PBEsol+DMFT run on ScMnPt2 [I4/mmm], (100) surface, 4.1 Å film finished: largest lasting moment of a d shell in the paramagnet = 4.095 μB, largest instantaneous moment of a d shell = 4.163 μB
optB88-vdW run on LaZnIn [P63mc, no. 186] finished: density of states within about 0.4 eV of the Fermi level = 0.367 states/eV per atom
r2SCAN+rVV10 run on copper germanium sulfide(010) surface [Cmc21, no. 36], 9.6-Å-thick slab finished: electron affinity = 4.29 eV
GGA-PBEsol run on hexagonal germanium dioxide(10-11) surface, 6.9-Å-thick slab finished: surface energy = 1.19 J/m²
HSE06 run on HfTaSi(001) surface [I4/mmm, no. 139], 21.7-Å-thick slab finished: density of states within about 0.2 eV of the Fermi level = 0.395 states/eV per atom
DD-PBE0 run on KVN2 [I41/amd, no. 141] finished: computed band gap = 0.84 eV
SevenNet-l3i5 (machine-learned potential) run on Nb2WVS8 [Pmm2, no. 25] (remark: doubtful: it includes the strain energy of another functional's geometry) finished: formation energy = -0.91 eV per atom
rVV10 run on ZrNbTe4 [C2/m, no. 12], isolated sheet, 2 ML finished: work function = 4.82 eV
r²SCAN run on Zr4RuRh3 [Amm2] (remark: doubtful: the cell and its end members may not have kept one structure) finished: energy of mixing from ZrRh and ZrRu in the Cmcm structure = -28.88 meV/atom
r²SCAN run on MgZr2Al [P4/mmm, no. 123], neutral Al antisite on the Mg site (Al_Mg), 36-site supercell, all Δμ = 0 relative to the elemental phases finished: formation energy = -0.69 eV
r2SCAN+SOC run on Ta4SnC2P(11-20) surface [P-6m2, no. 187], 8.1-Å-thick slab finished: density of states within about 0.2 eV of the Fermi level = 0.493 states/eV per atom
r²SCAN run on Sr2Y2O5 [C2/m] finished: density = 4.967 g/cm³, mean distance to the nearest neighbour = 2.298 Å, lattice constant b = 4.197 Å, lattice constant c = 6.972 Å, β of the conventional cell = 125.1 °, mean distance from Sr to its 7 nearest neighbours = 2.631 Å
rMS-RPBEl run on DyMn2Ge2 [I4/mmm] finished: magnetic moment = 1.82 μB per atom
HISS run on Nb5Mo3 [P4/mmm, no. 123], neutral vacancy on the Mo sublattice (V_Mo) (site 2 of 2), cell size N_atoms = 32 finished: density of states within about 0.4 eV of the Fermi level = 0.729 states/eV per atom
HSE06 run on Ga3Al3AsSb5 [Pm, no. 6], neutral vacancy on the Ga sublattice (V_Ga) (site 3 of 3), cell size N_atoms = 24 finished: computed widest gap near the Fermi level = 0.610 eV, computed gap between filled and empty levels = 0.000 eV
LAK run on AlGa3S4I4 [Cm, no. 8] (remark: doubtful) finished: electron effective mass = 0.49 electron masses